Computed values

Within r²SCAN, K1 O3 Sb1 (#227) is found to have a principal EFG component V_zz at the K site of 9.37 ×10²¹ V/m², a quadrupole asymmetry parameter for potassium of 0.00, a K quadrupolar coupling constant C_Q (absolute value) of 13.7 MHz, a highest K NQR frequency of 6.83 MHz, a principal EFG component V_zz at the Sb site of -2.32 ×10²¹ V/m² and a quadrupole asymmetry parameter for antimony of 0.00. Al1 Ga2 Ti2 (#83) was studied in r²SCAN, where its principal EFG component V_zz at the Ti site equals 2.57 ×10²¹ V/m², its quadrupole asymmetry parameter for titanium equals 0.71, its Ti quadrupolar coupling constant C_Q (absolute value) equals 15.3 MHz, its highest Ti NQR frequency equals 3.11 MHz, its principal EFG component V_zz at the Ga site equals -7.20 ×10²¹ V/m² and its quadrupole asymmetry parameter for gallium equals 0.77. C₁₀H₁₀N₂S₆Zn (#15) was studied in r2SCAN+rVV10, where its principal EFG component V_zz at the N site equals -6.14 ×10²¹ V/m², its quadrupole asymmetry parameter for nitrogen equals 0.13, its N quadrupolar coupling constant C_Q (absolute value) equals 3.03 MHz, its highest N NQR frequency equals 2.37 MHz, its principal EFG component V_zz at the Zn site equals -2.30 ×10²¹ V/m² and its quadrupole asymmetry parameter for zinc equals 0.05. Bi1 K2 Pu1 Se4 (#10) was studied in r2SCAN+rVV10, where its principal EFG component V_zz at the Bi site equals 5.40 ×10²¹ V/m², its quadrupole asymmetry parameter for bismuth equals 0.79, its Bi quadrupolar coupling constant C_Q (absolute value) equals 55.1 MHz and its highest Bi NQR frequency equals 8.71 MHz. Within r2SCAN+U, Mn3 Nb6 O11 (#164) is found to have a principal EFG component V_zz at the Nb site of -12.5 ×10²¹ V/m², a quadrupole asymmetry parameter for niobium of 0.14, a Nb quadrupolar coupling constant C_Q (absolute value) of 96.9 MHz and a highest Nb NQR frequency of 16.1 MHz. Nb3 W1 Zr2 (#166) was studied in r²SCAN, where its principal EFG component V_zz at the Zr site equals 2.13 ×10²¹ V/m², its quadrupole asymmetry parameter for zirconium equals 0.00, its Zr quadrupolar coupling constant C_Q (absolute value) equals 9.06 MHz, its highest Zr NQR frequency equals 2.72 MHz, its principal EFG component V_zz at the Nb site equals 4.31 ×10²¹ V/m² and its quadrupole asymmetry parameter for niobium equals 0.77. Nb1 O4 V1 (#88) was studied in r2SCAN+U, where its principal EFG component V_zz at the Nb site equals 11.2 ×10²¹ V/m², its quadrupole asymmetry parameter for niobium equals 0.00, its Nb quadrupolar coupling constant C_Q (absolute value) equals 86.8 MHz, its highest Nb NQR frequency equals 14.5 MHz, its principal EFG component V_zz at the V site equals 3.52 ×10²¹ V/m² and its quadrupole asymmetry parameter for vanadium equals 0.00. Within r²SCAN, O11 Pb2 Te3 U1 (#14) is found to have a principal EFG component V_zz at the U site of 87.6 ×10²¹ V/m² and a quadrupole asymmetry parameter for uranium of 0.36. Within r²SCAN, O12 Ra4 Re1 Sc1 W1 (#160) is found to have a principal EFG component V_zz at the Re site of 5.72 ×10²¹ V/m², a quadrupole asymmetry parameter for rhenium of 0.00, a Re quadrupolar coupling constant C_Q (absolute value) of 268 MHz and a highest Re NQR frequency of 80.4 MHz. Al1 Ge2 La1 Mn1 (#119) was studied in r²SCAN, where its principal EFG component V_zz at the Ge site equals 10.0 ×10²¹ V/m², its quadrupole asymmetry parameter for germanium equals 0.87, its Ge quadrupolar coupling constant C_Q (absolute value) equals 47.4 MHz and its highest Ge NQR frequency equals 7.39 MHz. Within r²SCAN, Fe1 Pt4 Zn3 (#51) is found to have a principal EFG component V_zz at the Fe site of -2.03 ×10²¹ V/m² and a quadrupole asymmetry parameter for iron of 0.38. Within r2SCAN+rVV10, Cd1 Cl6 K1 Tl1 (#149) is found to have a principal EFG component V_zz at the K site of -0.40 ×10²¹ V/m², a quadrupole asymmetry parameter for potassium of 0.00, a K quadrupolar coupling constant C_Q (absolute value) of 0.576 MHz, a highest K NQR frequency of 0.288 MHz, a principal EFG component V_zz at the Tl site of 0.125 ×10²¹ V/m² and a quadrupole asymmetry parameter for thallium of 0.00. Y4Cu2Ga5 (P2/m) was studied in r²SCAN, where its principal EFG component V_zz at the Cu site equals 5.14 ×10²¹ V/m², its quadrupole asymmetry parameter for copper equals 0.54, its Cu quadrupolar coupling constant C_Q (absolute value) equals 27.4 MHz and its highest Cu NQR frequency equals 14.3 MHz. C1 Cl12 Ti6 (#1) was studied in r2SCAN+U, where its principal EFG component V_zz at the C site equals 0.59 ×10²¹ V/m² and its quadrupole asymmetry parameter for carbon equals 0.50. Within r²SCAN, Nb1 Ru1 Ta2 (#123) is found to have a principal EFG component V_zz at the Ta site of 1.55 ×10²¹ V/m², a quadrupole asymmetry parameter for tantalum of 0.00, a Ta quadrupolar coupling constant C_Q (absolute value) of 119 MHz, a highest Ta NQR frequency of 25.4 MHz, a principal EFG component V_zz at the Nb site of 9.94 ×10²¹ V/m² and a quadrupole asymmetry parameter for niobium of 0.00. Ag1 Au2 Sr2 (#71) was studied in r²SCAN, where its principal EFG component V_zz at the Sr site equals -2.82 ×10²¹ V/m², its quadrupole asymmetry parameter for strontium equals 0.89, its Sr quadrupolar coupling constant C_Q (absolute value) equals 20.8 MHz, its highest Sr NQR frequency equals 3.23 MHz, its principal EFG component V_zz at the Ag site equals 11.1 ×10²¹ V/m² and its quadrupole asymmetry parameter for silver equals 0.32. Ge1 Pd1 Rh1 (#62) was studied in r²SCAN, where its principal EFG component V_zz at the Ge site equals -6.06 ×10²¹ V/m², its quadrupole asymmetry parameter for germanium equals 0.78, its Ge quadrupolar coupling constant C_Q (absolute value) equals 28.7 MHz and its highest Ge NQR frequency equals 4.55 MHz. Within r²SCAN, Ag1 Ca4 Pt1 (#123) is found to have a principal EFG component V_zz at the Ca site of -0.69 ×10²¹ V/m², a quadrupole asymmetry parameter for calcium of 0.78, a Ca quadrupolar coupling constant C_Q (absolute value) of 0.677 MHz, a highest Ca NQR frequency of 0.136 MHz, a principal EFG component V_zz at the Ag site of -1.11 ×10²¹ V/m² and a quadrupole asymmetry parameter for silver of 0.00. Within r2SCAN+U+rVV10, NiSiF₆·6H₂O (#148) is found to have a principal EFG component V_zz at the O site of -14.3 ×10²¹ V/m², a quadrupole asymmetry parameter for oxygen of 0.71, an O quadrupolar coupling constant C_Q (absolute value) of 8.86 MHz, a highest O NQR frequency of 2.46 MHz, a principal EFG component V_zz at the F site of 10.8 ×10²¹ V/m² and a quadrupole asymmetry parameter for fluorine of 0.10. Within r²SCAN, Ca2 O8 Ti3 (#186) is found to have a principal EFG component V_zz at the Ti site of 6.09 ×10²¹ V/m², a quadrupole asymmetry parameter for titanium of 0.23, a Ti quadrupolar coupling constant C_Q (absolute value) of 36.4 MHz and a highest Ti NQR frequency of 7.75 MHz. Within r²SCAN, Sc6Pd2S (P21/c) is found to have a principal EFG component V_zz at the S site of -0.80 ×10²¹ V/m², a quadrupole asymmetry parameter for sulfur of 0.29, a S quadrupolar coupling constant C_Q (absolute value) of 1.34 MHz and a highest S NQR frequency of 0.680 MHz. Within r²SCAN, Ag1 In5 Zr6 (#65) is found to have a principal EFG component V_zz at the Ag site of -4.95 ×10²¹ V/m² and a quadrupole asymmetry parameter for silver of 0.15. Co1 Na3 O8 Sc3 (#166) was studied in r2SCAN+U, where its principal EFG component V_zz at the Na site equals -1.24 ×10²¹ V/m², its quadrupole asymmetry parameter for sodium equals 0.10, its Na quadrupolar coupling constant C_Q (absolute value) equals 3.11 MHz, its highest Na NQR frequency equals 1.56 MHz, its principal EFG component V_zz at the Co site equals 12.1 ×10²¹ V/m² and its quadrupole asymmetry parameter for cobalt equals 0.00. Within r²SCAN, Co17 Hf2 (#166) is found to have a principal EFG component V_zz at the Hf site of 13.7 ×10²¹ V/m², a quadrupole asymmetry parameter for hafnium of 0.00, a Hf quadrupolar coupling constant C_Q (absolute value) of 1115 MHz and a highest Hf NQR frequency of 239 MHz. Within r²SCAN, Hf1 In6 Sc1 (#123) is found to have a principal EFG component V_zz at the Sc site of 0.51 ×10²¹ V/m², a quadrupole asymmetry parameter for scandium of 0.00, a Sc quadrupolar coupling constant C_Q (absolute value) of 2.70 MHz, a highest Sc NQR frequency of 0.579 MHz, a principal EFG component V_zz at the Hf site of -3.46 ×10²¹ V/m² and a quadrupole asymmetry parameter for hafnium of 0.00. C₁₂H₂₀AuN₃Se (#2) was studied in r2SCAN+rVV10, where its principal EFG component V_zz at the Se site equals 55.7 ×10²¹ V/m² and its quadrupole asymmetry parameter for selenium equals 0.57. Ti4TaCo5 (P4/mmm) was studied in r²SCAN, where its principal EFG component V_zz at the Ta site equals 4.84 ×10²¹ V/m², its quadrupole asymmetry parameter for tantalum equals 0.00, its Ta quadrupolar coupling constant C_Q (absolute value) equals 371 MHz and its highest Ta NQR frequency equals 79.5 MHz. Within r2SCAN+rVV10, C₁₈H₁₆N₂ (#14) is found to have a principal EFG component V_zz at the N site of -6.81 ×10²¹ V/m², a quadrupole asymmetry parameter for nitrogen of 0.10, a N quadrupolar coupling constant C_Q (absolute value) of 3.37 MHz and a highest N NQR frequency of 2.61 MHz. Within r²SCAN, Al1 Si1 W1 (#153) is found to have a principal EFG component V_zz at the Si site of -1.95 ×10²¹ V/m² and a quadrupole asymmetry parameter for silicon of 0.02. Within r²SCAN, Ba1 Ca2 Ga2 Mg2 (#166) is found to have a principal EFG component V_zz at the Ga site of 1.89 ×10²¹ V/m², a quadrupole asymmetry parameter for gallium of 0.00, a Ga quadrupolar coupling constant C_Q (absolute value) of 7.81 MHz and a highest Ga NQR frequency of 3.91 MHz. Within r2SCAN+U, spinel CaFe₂O₄ is found to have a principal EFG component V_zz at the Ca site of 0.41 ×10²¹ V/m², a quadrupole asymmetry parameter for calcium of 0.09, a Ca quadrupolar coupling constant C_Q (absolute value) of 0.407 MHz, a highest Ca NQR frequency of 0.087 MHz, a principal EFG component V_zz at the Fe site of -4.66 ×10²¹ V/m² and a quadrupole asymmetry parameter for iron of 0.11. I4 K1 Mn1 Rb1 (#11) was studied in r2SCAN+U+rVV10, where its principal EFG component V_zz at the Rb site equals -1.32 ×10²¹ V/m², its quadrupole asymmetry parameter for rubidium equals 0.19, its Rb quadrupolar coupling constant C_Q (absolute value) equals 4.28 MHz, its highest Rb NQR frequency equals 2.15 MHz, its principal EFG component V_zz at the K site equals 0.71 ×10²¹ V/m² and its quadrupole asymmetry parameter for potassium equals 0.80.